First-principles data

| formula | space group | system | theory | remark | result |
|---|---|---|---|---|---|
| ordered W0.75Mo0.25Se0.75Te1.25 | Cm | Bi dopant on a Se site (site 3 of 3), 1-in-6 replacement | TASK | doubtful: the moment doesn't fit the electron count, so bands are partly filled on this k-mesh | total spin magnetic moment of the cell 0.855 μ_B; maximum atom-resolved spin moment 0.286 μ_B |
| tin sesquioxide (Sn2O3) | C2/m | isolated sheet, 2-layer slab | DFT-LDA | - | conduction band minimum below the vacuum level 3.9 eV |
| germanium phosphide (GeP) | P-3m1 | isolated sheet, 3-layer slab | DFT-LDA | - | cleavage energy 0.5 J/m^2 |
| SrY2F8 | P4/mmm | O substituting for F, 1 in 24 | DFT (r2SCAN) | doubtful | calculated largest energy gap near the Fermi level 4.297 eV |
| MgBeSi2As3P | P1 | - | DFT (r2SCAN) | - | K0 78 GPa |
| Fe3Co2Ni3B4 | Cm | - | DFT (r2SCAN) | - | calculated VBM–CBM gap 0.0 eV |
| Mg4In3Ga2 | - | thin (110)-oriented layer, film thickness ~8 Å, plane indexed on the ordered lattice | DFT (r2SCAN) | - | calculated VBM–CBM gap 0.0 eV |
| RbAgH2Br4 | I222 | (100)-oriented surface, 9.2 Å thick layer | hybrid DFT (HSE06) | - | calculated VBM–CBM gap 3.5 eV |
| Sc2Zn2O5 | P-3m1 | (10-10)-oriented surface, 5.5 Å thick layer | DFT (r2SCAN) | - | E_vac − E_VBM 6.6 eV |
| Nb3SiC | Cmcm | B dopant on a C site, 1-in-6 replacement | SG4 | - | DOS within ~0.4 eV of EF 0.420 states/eV per atom |
| CdGa2GeO6 | C2/c | (001)-oriented surface, 10.5 Å thick layer | hybrid DFT (HSE06) | doubtful: it includes the strain energy of another functional's geometry | surface energy 1.0 J/m^2 |
| MnCu2Ga | P4/mmm | neutral antisite Cu on the Mn sublattice, 32-atom simulation cell, with respect to the elemental phases | DFT (PBEsol) | - | formation enthalpy 0.0 eV |
| RuRh3 | P4/mmm | (110)-oriented surface, 7.5 Å thick layer | SCAN+rVV10 | - | DOS within ~0.2 eV of EF 1.558 states/eV per atom |
| Au3Cu3Ga | P63/m | - | DFT (r2SCAN) | - | E_form -0.1 eV/atom |
| arsenic trioxide (As2O3) | - | neutral O vacancy (site 2 of 3) in a sheet, supercell of 20 atoms | TASK | - | E_vac − E_VBM 5.3 eV |
| BaSr5ZrO8 | Immm | - | DFT (PBEsol) | - | modulus of rigidity (Hill average) 54.78 GPa; VRH Young's modulus 136.8 GPa; excess enthalpy over a mechanical mixture of Fm-3m Sr6ZrO8 and Fm-3m Ba6ZrO8 11.78 meV atom⁻¹; polycrystalline Poisson's ratio ν (Hill average) 0.248; polycrystalline longitudinal sound velocity 5.734 km/s; aggregate shear-wave velocity VS 3.317 km/s |
| TiGaO3 | R3c | - | optB88-vdW | - | DOS within ~0.4 eV of EF 0.570 states/eV per atom; spin polarization ratio near the Fermi energy 93.76 %; maximum atom-resolved spin moment 0.876 μ_B |
| Ca2CdBi2 | Cmc21 | (100)-oriented surface, 9.5 Å thick layer | hybrid DFT (HSE06) | - | calculated VBM–CBM gap 0.5 eV |
| BaZnSn2 | C2/c | Au substituting for Zn, 1 in 8 | r2SCAN+D3(BJ) | - | ΔE_sub -0.5 eV |
| Pd4CuIn | C2/m | (010)-oriented surface, 7.6 Å thick layer | DFT (r2SCAN) | - | mean nearest-neighbour distance 2.658 angstrom; slab thickness d between the centres of the outermost atoms 5.777 angstrom; minimum distance between any two atoms 2.568 angstrom |
| Cu8Al3 | C2/m | - | SevenNet-0 (machine-learned potential) | - | K0 128 GPa |
| Ag2In2Sn | P4/mbm | (101)-oriented surface, 6.1 Å thick layer | DFT (PBEsol) | doubtful | DOS within ~0.2 eV of EF 0.387 states/eV per atom |
| CrV2MoN4 | P3m1 | (11-20)-oriented surface, 4.1 Å thick layer | DFT (r2SCAN) | - | surface energy 2.9 J/m^2 |
| MnRhCoGe | F-43m | - | PET-OMat-S (machine-learned potential) | - | E_form -0.3 eV/atom |